Calculated properties

According to AM05, CsCl-type FeAl (remark: without LO-TO splitting) has a highest-frequency Γ mode without LO–TO splitting of 364 cm⁻¹.

According to DFT (r2SCAN), MgAuCuGa (space group F-43m) (remark: without LO-TO splitting) has a highest-frequency Γ mode without LO–TO splitting of 261 cm⁻¹.

According to hybrid DFT (HSE06), Ga3AlP2Sb2 (space group Pmm2) (remark: without LO-TO splitting) has a highest-frequency Γ mode without LO–TO splitting of 399 cm⁻¹.

At the hybrid DFT (HSE06) level, Zn2HfO4 (space group Cmmm) (remark: doubtful: two programs disagree under PBEsol; without LO-TO splitting) shows a highest-frequency Γ mode without LO–TO splitting of 697 cm⁻¹.

At the PET-MAD-S 1.6 (machine-learned potential) level, CsRbO (space group F-43m) (remark: without LO-TO splitting) shows a highest-frequency Γ mode without LO–TO splitting of 143 cm⁻¹.

According to DFT-PBEsol, Sc2GeTe (space group P6_3/mmc) (+3.6% strain along [11-20], no Poisson relaxation) (remark: without LO-TO splitting) has a highest-frequency Γ mode without LO–TO splitting of 254 cm⁻¹.

At the hybrid DFT (HSE06) level, MnHfF6 (space group R-3) (remark: without LO-TO splitting) shows a highest-frequency Γ mode without LO–TO splitting of 650 cm⁻¹.

According to PET-OMAD-S (machine-learned potential), SrYScTe4 (space group P2/m) (under biaxial strain of +2.4% in the (001) plane, other dimensions fixed) (remark: without LO-TO splitting) has a highest-frequency Γ mode without LO–TO splitting of 209 cm⁻¹.

According to CAM-B3LYP, Na4H2O2BrCl (space group Pm) (uniaxial [010] strain of -1%) (remark: without LO-TO splitting) has a highest-frequency Γ mode without LO–TO splitting of 3827 cm⁻¹.

According to PET-MAD-S 1.6 (machine-learned potential), Ga2BAs3 (space group Imm2) (remark: without LO-TO splitting) has a highest-frequency Γ mode without LO–TO splitting of 591 cm⁻¹.

At the hybrid DFT (HSE06) level, LaRuGe2 (space group R-3m) (remark: without LO-TO splitting) shows a highest-frequency Γ mode without LO–TO splitting of 227 cm⁻¹.

According to PET-OMat-S (machine-learned potential), ordered Sb0.5As2.5Ga2 (space group R3m) (remark: without LO-TO splitting) has a highest-frequency Γ mode without LO–TO splitting of 252 cm⁻¹.